Calculated properties

Task: estimate the PBEsol result for bromine substituting for sulfur (Br<sub>S</sub>) (4-fold site) in Ag<sub>5</sub>Cl<sub>2</sub>PS<sub>4</sub> (Amm2) (1 in 12) (remark: doubtful).
Answer: total magnetization of the cell 1 Bohr magnetons

Task: estimate the r2SCAN result for a (010) thin film of CoFeNi (about 9 Å thick (on the ordered crystal's own axes), with Ru for the outermost Fe).
Answer: net magnetization 1.54 Bohr magnetons per atom

Task: estimate the optB88-vdW result for a neutral Si vacancy in WSiC2 (R3m) (28-atom cell).
Answer: electronic density of states near the Fermi level (within about 0.4 eV) 0.374 states/eV per atom

Q: What does LDA give for PtSi<sub>2</sub>Ti (100) (Pmn2<sub>1</sub>) (6.0 Å film) (remark: doubtful: it includes the strain energy of another functional's geometry)?
A: The γ<sub>surf</sub> is 1.48 J m⁻².